First-principles data

revPBE0 gives GaB$_2$P$_2$Sb in P3m1 a calculated widest gap near the Fermi level of 1.597 eV and a calculated gap between filled and empty levels of 1.597 eV.
DFT (LDA) gives a $\mathrm{Fe_{Ir}}$ center in UIr$_3$B$_2$ in P6/mmm (1-in-18 replacement) a density of states within about 0.4 eV of the Fermi level of 1.191 states/eV per atom, a spin polarisation near the Fermi level of 56.76 %, a net spin moment of the cell of 10.79 μB and a largest spin moment on one atom of 1.768 μB.
DFT-PBEsol gives a $\mathrm{Ga_{Ru}}^{0}$ center in Mg$_2$RuGa$_3$ in R-3m (24-site supercell, all Δμ = 0 relative to the elemental phases) a defect formation energy of 1.88 eV.
DFT-PBEsol predicts that HfPt$_2$O$_6$ in P-31m has a bulk modulus of 225 GPa.
DFT-r2SCAN gives a neutral Mn-on-Sb antisite in Hf5MnSb2 in C2/c (32-atom cell) (remark: doubtful) a net spin moment of the cell of 7.918 μB.
DFT-PBEsol gives a $\mathrm{Y_{Ta}}$ center in TaSi$_2$ in P3$_2$12 (1-in-9 replacement) a density of states within about 0.4 eV of the Fermi level of 0.273 states/eV per atom.
DFT-r2SCAN predicts that Mn$_2$FeB$_2$ in P4/mbm (remark: doubtful) has a shear modulus (Hill average) of 165.4 GPa, a Young's modulus (Hill average) of 398.3 GPa, an elastic constant C11 of 421.7 GPa, an elastic constant C12 of 99.84 GPa, an elastic constant C13 of 152.2 GPa and an elastic constant C33 of 365.6 GPa.
DFT-PBEsol predicts that a $\mathrm{V_{Pt}}^{0}$ center (site 2 of 5) in Pt$_5$Cu$_4$ in P1 (in the platinum-rich limit, using a cell of 36 atoms) has a defect formation energy of 1.42 eV.